First-principles data

With HSE06, we obtain for a Cr-on-Ga substitution (Cr$_{\mathrm{Ga}}$) in ZB gallium arsenide (charge 0, spin 3/2, about C3v symmetry, nucleus: As with 4 Ga at 2.45 to 2.46 Å, 6.18 Å from the atom with the most spin, mean of 6 alike) (remark: the isotropic part lacks core polarization; in a test radical the isotropic part was over 25% off the all-electron value) an isotropic ⁷⁵As hyperfine coupling a of -1.83 MHz and an axial ⁷⁵As hyperfine coupling b (A∥ = a + 2b) of -2.32 MHz.